First-principles data

## amorphous carbon-doped silicon oxide (SiCOH) with a methyl/Si molar ratio of unity (represented by Si22C22O33H66), reaction Si-CH3 + H2S → Si-SH + CH4 of one molecule with one Si-CH3 bond, one 1.84 Å bond taken as representative, with the attacked Si bonded to O at 1.63, 1.63, 1.63 Å and C at 1.84 Å and the leaving C bonded to 3 H and 1 Si at 111°, 111° and 111° to the bond
r2SCAN+rVV10 results
remark: this method missed its lab check on reaction energies; the glass is a bond-switching model
overall reaction energy from the separated molecule and glass to the reacted glass and gaseous by-product (negative if exothermic): -0.67 eV

## dissociation of adsorbed SiI3OCH3 into adsorbed SiI2OCH3 and I on the O-covered, Si-terminated NbSi2(10-12) surface (11.7 O nm⁻²), surface cell area 1.53 nm²
optB88-vdW//rev-vdW-DF2 results
remark: not checked against measurements; the surface itself rearranges; the layer rearranges into a lower form than its reference; the layer rearranges into a higher form than its reference, and a lower one may exist; the layer has a lower arrangement that the search missed; may include a further rebuilding of the surface
ΔE_rxn (species adsorbed separately): -1.21 eV

## bare (0001) face of alpha-phase Al2O3, ligand transfer O* + BF3 → O-BF2* + F*, which hands F to a top Al atom (originally bonded to 3 O), 1.37 nm² surface cell
rev-vdW-DF2//r2SCAN+rVV10 results
remark: not checked against measurements; other bonds change too
product energy with respect to the separated reactants: -2.37 eV

## amorphous Ga2O3 network, reaction Ga-O + H2 → Ga-H + H-O of one molecule with one Ga-O bond, attack on Ga bonded to 4 O, cleaving one typical 1.87 Å bond to O that links 3 Ga, at 111° and 121° to that bond
rev-vdW-DF2 on r2SCAN+rVV10 geometries results
remark: the same calculation in r2SCAN+rVV10 missed its lab check on reaction energies; a learned potential made the glass; other bonds change too; the search is unsure in glasses with a metal; reducing the cations instead may be far more favourable
E(product) − E(empty glass) − E(free molecule): 1.28 eV

## conversion of the ring species cyclo[C(O)CH2CH2CHCHCH2CH2CH]* to cyclo[C(O)CH2CH2CCHCH2CH2CH]* with release of H* onto Pt(111)
r2SCAN+rVV10//rev-vdW-DF2 results
remark: not checked against measurements
ΔE_rxn (species adsorbed separately): -0.14 eV

## 2×2-reconstructed AlN(0001) surface with N adatoms and H coverage, reaction GeH4(g) + H* → GeH3* + H2(g) (exchange with a surface group; the molecule's H atom bonds to the surface group's H atom, and the rest of the molecule stays on the surface) at a surface N adatom, 1.00 nm² surface cell
ωB97M-V//r2SCAN+rVV10 results
remark: not checked against measurements; other bonds change too; the product isn't quite the equation's
energy change on going from the separated reactants to the separated products: 2.41 eV
energy of desorption of the gaseous product: 0.10 eV

## Al(CH3CH(CH2)CH3)F* → Al(CH3CH(CH2)CH3)* + F* on Al-terminated Ni2Al3(10-11)
RPBE//rev-vdW-DF2 results
remark: this method puts whole depositions too far uphill
ΔE_rxn (species adsorbed separately): -0.36 eV

## reaction ScI3* + Si* → ScI2* + SiI* on Sc/Si-terminated ScSi(010) (axes c < a < b)
r2SCAN+rVV10//rev-vdW-DF2 results
remark: this method puts whole depositions too far uphill
ΔE_rxn (species adsorbed separately): 1.52 eV

## hydroxylated anatase-phase TiO2 (001), terminal OH site density 4.7 per nm², reaction O-H* + Ta(NMe2)5 → O-Ta(NMe2)4* + HNMe2 (first ligand exchange), 1.28 nm² surface cell
r2SCAN+rVV10 results
remark: not checked against measurements
energy change on going from the separated reactants to the separated products: -1.13 eV
reaction energy at the most stable site found, from separated reactants to separated products: -1.59 eV
energy change from separated reactants to products still adsorbed on the surface: -1.96 eV
energy of desorption of the gaseous product: 0.83 eV

## amorphous SrTiO3, reaction Ti-O + HCl → Ti-Cl + H-O of one molecule with one Ti-O bond, at one 1.8 Å bond picked as typical, with the attacked Ti bonded to 4 O, and the leaving O to 1 Ti and 3 Sr at angles of 109°, 114° and 124° to the bond
PBE0-D3(BJ) on r2SCAN+rVV10 geometries results
remark: the same calculation in r2SCAN+rVV10 missed its lab check on reaction energies; a learned potential made the glass; other bonds change too; the search is unsure in glasses with a metal; the molecule falls apart with no barrier; the attacked bond doesn't fully break; includes a lasting rearrangement of the glass
E(product) − E(empty glass) − E(free molecule): 0.03 eV

## reaction Ir(acac)(CO)2* + O* → Ir(acac)(CO)* + CO2* on Ir(100), acac: acetylacetonate
optB88-vdW//rev-vdW-DF2 results
remark: this method puts whole depositions too far uphill
ΔE_rxn (species adsorbed separately): 0.27 eV

## (2×1)-reconstructed Si0.5Ge0.5(100) surface with each dimer atom terminated by one chlorine atom, etch step (*Si)2SiCl2 + H(g) → (*Si)SiHCl2 + *Si• (H• breaking the Si-Si back bond; once the site has reacted with 1 Cl2), at a site with one Si that starts bonded to Cl at 2.04, Cl at 2.06, Si at 2.33 and Si at 2.33 Å, whose 2.33 Å bond breaks, 1.22 nm² cell
rev-vdW-DF2//r2SCAN+rVV10 results
remark: not checked against measurements; includes the strain of a crowded layer; one random arrangement of the alloy
energy of reaction (infinitely separated reactants to product): -2.00 eV

## amorphous CaMgSi2O6 network, reaction Ca-O + HF → Ca-F + H-O of one molecule with one Ca-O bond, 3 typical bonds, averaged
r2SCAN+rVV10 results
remark: this method missed its lab check on reaction energies; a learned potential made the glass; the search is unsure in glasses with a metal; many such bonds gave no path; at some sites the attacked bond doesn't fully break; at some sites it includes a lasting rearrangement of the glass
E(product) − E(empty glass) − E(free molecule): -0.21 eV

## CH2N* → HCN* + H* on Si/Ti-terminated Ti5Si3(0001)
rev-vdW-DF2 results
remark: not checked against measurements; the program warned about an electronic state
ΔE_rxn (species adsorbed separately): -1.67 eV

## Ge(100)-(2×1) surface with every surface dimer terminated by one H per atom, etch step I(g) → I (on its neighbour Ge), with the surface's Ge-Ge (the named bond) parted, and Ge-H formed (the first reaction of I• near the Ge-Ge dimer bond of (*Ge)2(*GeH)GeI), 1.28 nm² surface cell
RPBE//r2SCAN+rVV10 results
remark: not checked against measurements; its electronic state is in doubt; without the halogen atom's spin-orbit coupling
product energy with respect to the separated reactants: -0.71 eV

## reaction CN* → C* + N* on Ru/Si-terminated CsCl-type RuSi(110) precovered with 14.4 Si per nm², surface cell area 0.97 nm²
RPBE//rev-vdW-DF2 results
remark: not checked against measurements; the surface itself rearranges; an adsorbed state may be short-lived
ΔE_rxn (species adsorbed separately): -0.69 eV

## the reaction SiIN(C(CH3)(NCH(CH3)2))(CH(CH3)2)* → SiN(C(CH3)(NCH(CH3)2))(CH(CH3)2)* + I* on Ni/Si-terminated NiSi(010) (axes b < a < c)
RPBE//rev-vdW-DF2 results
remark: not checked against measurements; the surface itself rearranges; may include a sideways shift of the top layer, which this method favours
ΔE_rxn (species adsorbed separately): -0.97 eV

## reaction ZrCp2Cl2* → Zr(cyclo[CCHCHCHCH])CpCl2* + H* on Al-terminated D023-ZrAl3(110)
optB88-vdW//rev-vdW-DF2 results
remark: this method puts whole depositions too far uphill
ΔE_rxn (species adsorbed separately): -0.25 eV

## otherwise H-terminated Si(001)-(2×1), reaction GeCl3* + H* → GeCl2* + HCl(g) (elimination from an adsorbed fragment; the group's Cl leaves with the other site's H) at the two atoms of one dimer (Si-GeCl3 and Si-H), 2.36 nm² supercell
HSE06-D3(BJ)//r2SCAN+rVV10 with a ωB97M-V cluster correction results
remark: not checked against measurements; the path's product lies well above the lowest
ΔE_rxn (to separated products): 3.16 eV
ΔE to the adsorbed products (before desorption): 2.90 eV
volatile by-product desorption energy: 0.26 eV

## Co(0001) surface, no adsorbates or surface termination groups, reaction Me* + H* → CH4 (ligand's removal by adsorbed hydrogen; following CH4 → Me* + H*), 0.84 nm² surface cell
r2SCAN+rVV10 results
remark: not checked against measurements
reaction energy including product desorption: 0.51 eV
ΔE(ads. products), pre-desorption reaction energy: 0.36 eV
energy of desorption of the gaseous product: 0.15 eV

## otherwise H-covered Ge(001)-2×1, reaction Ge2H6(g) → GeH3* + GeH3* (dissociative adsorption; GeH3 goes to the Ge atom and GeH3 to the Ga atom) at the two atoms of one dimer (bare Ge and bare Ga), 2.56 nm² cell
HSE06-D3(BJ)//r2SCAN+rVV10 results
remark: not checked against measurements; its electronic state is in doubt
E_rxn (product vs. separated reactants): -1.30 eV

## surface reaction SiH2Br2_ads → SiH2Br_ads + Br_ads on C54-type TiSi2(131) terminated by both Si and Ti atoms (axis convention a < b < c)
RPBE//rev-vdW-DF2 results
remark: not checked against measurements; an adsorbate has partly split
ΔE_rxn (species adsorbed separately): -1.16 eV

## reaction Al(Me-amd)(C2H5)2* → Al(Me-amd)(C2H5)* + C2H5* on Al/Cu-terminated θ-CuAl2(101), Me-amd: N,N'-dimethylacetamidinate
rev-vdW-DF2 results
remark: this method puts whole depositions too far uphill
ΔE_rxn (species adsorbed separately): -0.23 eV

## the reaction HCHO* → HCO* + H* on Ru(0001) precovered with 11.8 F per nm², 1.02 nm² cell
rev-vdW-DF2 results
remark: not checked against measurements
ΔE_rxn (species adsorbed separately): 0.84 eV

## reaction Hf(CH3O)(MeCp)2(CH3)* → Hf(CH3O)(MeCp)2* + CH3* on Hf/N-terminated HfN(100)
optB88-vdW//rev-vdW-DF2 results
remark: this method puts whole depositions too far uphill
ΔE_rxn (species adsorbed separately): -0.18 eV

## amorphous InGaZnO4 network, reaction In-O + NH3 → In-NH2 + H-O of one molecule with one In-O bond, one typical reaction site, bond length 2.14 Å, first shell of the attacked In: 6 O, of the leaving O: 1 Ga and 2 In at 120° and 131° to the bond
rev-vdW-DF2 on r2SCAN+rVV10 geometries results
remark: the same calculation in r2SCAN+rVV10 missed its lab check on reaction energies; a learned potential made the glass; other bonds change too; the search is unsure in glasses with a metal
E(product) − E(empty glass) − E(free molecule): 1.65 eV

## elementary step MoO2I2* + H* → MoO2I* + HI* on Mo(111)
RPBE//rev-vdW-DF2 results
remark: this method puts whole depositions too far uphill; a bond is so stretched that an adsorbate may be little more than its pieces; a pose with a barely broken bond is lower
ΔE_rxn (species adsorbed separately): 2.22 eV

## the reaction AlH(acac)* → Al(acac)* + H* on Al-terminated NiAl(100), acac: acetylacetonate
rev-vdW-DF2 results
remark: this method puts whole depositions too far uphill
ΔE_rxn (species adsorbed separately): 0.25 eV

## surface reaction Si3H8(a) → SiH3SiHSiH3(a) + H(a) on the Si termination of TaSi2(10-12) in the presence of 11.8 preadsorbed Si atoms per nm², surface cell area 1.53 nm²
r2SCAN+rVV10//rev-vdW-DF2 results
remark: not checked against measurements
ΔE_rxn (species adsorbed separately): -1.47 eV

## decomposition of adsorbed Al(CH3CH(CH2)CH3)3F to adsorbed Al(CH3CH(CH2)CH3)2F and adsorbed CH3CH(CH2)CH3 on RuAl(110) terminated by both Al and Ru
r2SCAN+rVV10//rev-vdW-DF2 results
remark: this method puts whole depositions too far uphill; the slab's lower magnetic state isn't used
ΔE_rxn (species adsorbed separately): -1.34 eV

## (2×1)-reconstructed diamond(100), dimer atoms each terminated by one H, etch step (*C)2(*CH)CH + NF2(g) → (*C)2(*CH)C• + NHF2(g) (NF2• taking H), 1.01 nm² surface cell
RPBE//r2SCAN+rVV10 results
remark: not checked against measurements; the product is barely a minimum
relative energy of the adsorbed product state (separated reactants = 0): 1.15 eV
desorption energy E_des of the volatile product: 0.11 eV

## conversion of SiH4* and Br* into SiH3* and HBr* over the silicon-terminated (10-11) facet of hexagonal MoSi2
optB88-vdW//rev-vdW-DF2 results
remark: not checked against measurements; the surface itself rearranges
ΔE_rxn (species adsorbed separately): 0.74 eV